DFT results

Q: What does ωB97M-V//ωB97X-D3(BJ) give for the gas-phase dissociation Hf(GeH3)(NMe2)3⁺ → Hf(GeH3)(NMe2)2 + NMe2⁺ (rearranged) (remark: not checked against measurements)?
A: The dissociation energy at 0 K is 2.55 eV.

Task: estimate the ωB97M-V//ωB97X-D3(BJ) result for the gas-phase dissociation CrCp(CO)2(NO)⁺ → CrCp(CO)(NO)⁺ + CO (remark: not checked against measurements; far from the other functionals; the double hybrid and the other functionals disagree; spin-contaminated; a ground state's spin is unsure).
Answer: dissociation energy at 0 K 1.24 eV

Q: What does ωB97M-V//ωB97X-D3(BJ) give for the reaction Cr(C6H6)⁺(g) → Cr⁺(g) + C6H6(g) (remark: not checked against measurements)?
A: The dissociation energy at 0 K is 1.80 eV.

Task: estimate the ωB97M-V//ωB97X-D3(BJ) result for the gas-phase dissociation NiMe2(cod)⁺ (rearranged) → NiMe(cod)⁺ + CH3 (cod: 1,5-cyclooctadiene) (remark: not checked against measurements; a ground state's spin is unsure).
Answer: dissociation energy at 0 K 3.18 eV

Q: What does ωB97M-V//ωB97X-D3(BJ) give for the gas-phase dissociation PdMe2(PMe3)⁻ → PdMe2⁻ + PMe3 (remark: not checked against measurements)?
A: The dissociation energy at 0 K is 0.72 eV.

Q: What does ωB97M-V//ωB97X-D3(BJ) give for CF3 neutral loss (Nb(CF3)Cl4⁻ → NbCl4⁻, gas phase) (remark: not checked against measurements)?
A: The dissociation energy at 0 K is 2.19 eV.

Task: estimate the ωB97M-V//ωB97X-D3(BJ) result for the gas-phase dissociation Co(CO)2(NO)(PMe3)⁻ → Co(CO)2(PMe3) + NO⁻ (remark: not checked against measurements; spin-contaminated).
Answer: dissociation energy at 0 K 2.20 eV

Task: estimate the ωB97M-V//ωB97X-D3(BJ) result for the gas-phase dissociation Pd(NH2)(hfac)⁺ → Pd(hfac) + NH2⁺ (hfac: hexafluoroacetylacetonato) (remark: not checked against measurements).
Answer: dissociation energy at 0 K 4.63 eV

Q: What does ωB97M-V//ωB97X-D3(BJ) give for the gas-phase dissociation NbCl4(NHtBu)⁺ → NbCl4⁺ + NHtBu (remark: not checked against measurements; the ion is at best metastable)?
A: The dissociation energy at 0 K is 1.84 eV.

Q: What does ωB97M-V//ωB97X-D3(BJ) give for the gas-phase dissociation Ti(SMe)4⁺ (rearranged) → Ti(SMe)3 + SMe⁺ (rearranged) (remark: not checked against measurements; far from the other functionals)?
A: The dissociation energy at 0 K is 2.54 eV.

Task: estimate the ωB97M-V//ωB97X-D3(BJ) result for the gas-phase dissociation MnCp(CO)2(OH2)⁻ (in loosely held pieces) → Mn(CO)2(OH2) + Cp⁻ (remark: not checked against measurements; the double hybrid and the other functionals disagree; spin-contaminated).
Answer: dissociation energy at 0 K 3.10 eV

Task: estimate the ωB97M-V//ωB97X-D3(BJ) result for the gas-phase dissociation MgCpPh⁻ → MgCp⁻ + Ph (remark: not checked against measurements).
Answer: dissociation energy at 0 K 2.23 eV

Task: estimate the ωB97M-V//ωB97X-D3(BJ) result for the gas-phase fragmentation [GaCl2(NiPr2)]⁺ → [GaCl2]⁺ + NiPr2 (remark: not checked against measurements; the ion is at best metastable).
Answer: dissociation energy at 0 K 3.40 eV

Q: What does ωB97M-V//ωB97X-D3(BJ) give for the gas-phase dissociation Co(MeCp)(C4H6)⁻ (rearranged) → Co(C4H6) + MeCp⁻ (ligand: butadiene) (remark: not checked against measurements; the double hybrid and the other functionals disagree; a ground state's spin is unsure)?
A: The dissociation energy at 0 K is 2.45 eV.

Task: estimate the ωB97M-V//ωB97X-D3(BJ) result for the gas-phase dissociation Cu(nacnac)(PF3)⁻ → Cu(PF3) + nacnac⁻ (nacnac: N,N'-dimethyl-2,4-pentanediiminato) (remark: not checked against measurements).
Answer: dissociation energy at 0 K 2.77 eV

Q: What does ωB97M-V//ωB97X-D3(BJ) give for the gas-phase dissociation CoCp(py)⁻ → Co(py)⁻ + Cp (py: pyridine) (remark: not checked against measurements; the double hybrid and the other functionals disagree; spin-contaminated; a ground state's spin is unsure)?
A: The dissociation energy at 0 K is 3.56 eV.

Task: estimate the ωB97M-V//ωB97X-D3(BJ) result for the gas-phase dissociation SiF3(iPr-amd)⁺ → SiF3⁺ + iPr-amd (iPr-amd: N,N'-diisopropylacetamidinato) (remark: not checked against measurements).
Answer: dissociation energy at 0 K 5.64 eV

Task: estimate the ωB97M-V//ωB97X-D3(BJ) result for the gas-phase dissociation Zr(SiH3)(NMe2)3⁺ → Zr(NMe2)3 + SiH3⁺ (remark: not checked against measurements).
Answer: dissociation energy at 0 K 3.61 eV

Task: estimate the ωB97M-V//ωB97X-D3(BJ) result for the gas-phase dissociation CoCp(CO)(SMe2)⁻ (in loosely held pieces) → Co(CO)(SMe2) + Cp⁻ (remark: not checked against measurements; the double hybrid and the other functionals disagree; spin-contaminated).
Answer: dissociation energy at 0 K 1.85 eV

Task: estimate the ωB97M-V//ωB97X-D3(BJ) result for the gas-phase dissociation SbCl3(thf)⁺ → SbCl2(thf) + Cl⁺ (thf: tetrahydrofuran) (remark: not checked against measurements).
Answer: dissociation energy at 0 K 7.33 eV

Task: estimate the ωB97M-V//ωB97X-D3(BJ) result for the gas-phase dissociation WCl5(NHtBu)⁺ → WCl4(NHtBu)⁺ + Cl (remark: not checked against measurements; the ion is at best metastable).
Answer: dissociation energy at 0 K 1.02 eV

Q: What does ωB97M-V//ωB97X-D3(BJ) give for the gas-phase dissociation PCl2(hmds)⁺ → PCl2⁺ + hmds (hmds: bis(trimethylsilyl)amido) (remark: not checked against measurements)?
A: The dissociation energy at 0 K is 4.01 eV.

Task: estimate the ωB97M-V//ωB97X-D3(BJ) result for the gas-phase dissociation SiCl(NMe2)2⁺ → SiCl(NMe2) + NMe2⁺ (rearranged) (remark: not checked against measurements).
Answer: dissociation energy at 0 K 1.87 eV

Task: estimate the ωB97M-V//ωB97X-D3(BJ) result for the gas-phase dissociation TeH(NEt2)⁺ → TeH⁺ + NEt2 (remark: not checked against measurements; the ion is at best metastable).
Answer: dissociation energy at 0 K 3.34 eV

Q: What does ωB97M-V//ωB97X-D3(BJ) give for the gas-phase dissociation Ir(NMe2)⁺ → Ir + NMe2⁺ (rearranged) (remark: not checked against measurements; a ground state's spin is unsure)?
A: The dissociation energy at 0 K is 1.21 eV.

Task: estimate the ωB97M-V//ωB97X-D3(BJ) result for the gas-phase dissociation WCl5(NMe3)⁻ → WCl4(NMe3)⁻ + Cl (remark: not checked against measurements; far from the other functionals).
Answer: dissociation energy at 0 K 3.77 eV

Task: estimate the ωB97M-V//ωB97X-D3(BJ) result for the gas-phase dissociation Te(tBu)Cl⁻ → TeCl⁻ + tBu (remark: not checked against measurements).
Answer: dissociation energy at 0 K 1.24 eV

Q: What does ωB97M-V//ωB97X-D3(BJ) give for the gas-phase dissociation SiCl3(iPr-amd)⁺ → SiCl2(iPr-amd)⁺ + Cl (iPr-amd: N,N'-diisopropylacetamidinato) (remark: not checked against measurements)?
A: The dissociation energy at 0 K is 0.83 eV.

Task: estimate the ωB97M-V//ωB97X-D3(BJ) result for the gas-phase dissociation GaCpMe2⁻ → GaMe2⁻ + Cp (remark: not checked against measurements).
Answer: dissociation energy at 0 K 2.05 eV

Task: estimate the ωB97M-V//ωB97X-D3(BJ) result for the gas-phase dissociation CrCp(NH2)⁻ → Cr(NH2) + Cp⁻ (remark: not checked against measurements).
Answer: dissociation energy at 0 K 1.99 eV

Task: estimate the ωB97M-V//ωB97X-D3(BJ) result for the gas-phase dissociation PtCl2(tmeda)⁺ → PtCl(tmeda)⁺ + Cl (tmeda: tetramethylethylenediamine) (remark: not checked against measurements).
Answer: dissociation energy at 0 K 2.26 eV

Q: What does ωB97M-V//ωB97X-D3(BJ) give for the gas-phase dissociation WCl4(OiPr)2⁺ → WCl4(OiPr) + OiPr⁺ (rearranged) (remark: not checked against measurements; the ion is at best metastable)?
A: The dissociation energy at 0 K is -0.84 eV.